Calculated properties

compound & system & method & remark & result \\
\hline
SiH4 adsorbed on Si-terminated Mo3Si(110) precovered with 5.9 I per nm² & 1.35 nm² cell & rev-vdW-DF2 & - & Si-H bond length of the adsorbed species 1.49 Å \\
N(CH3)2-precovered (3.9 nm⁻²), Si-terminated TaSi2(10-12) with adsorbed SiH3Cl & supercell area of 1.53 nm² & rev-vdW-DF2 & a pose with a barely broken bond is lower; an adsorbed state may be short-lived & Si-H bond length of the adsorbed species 1.49 Å; Si-Cl bond length of the adsorbed species 2.08 Å \\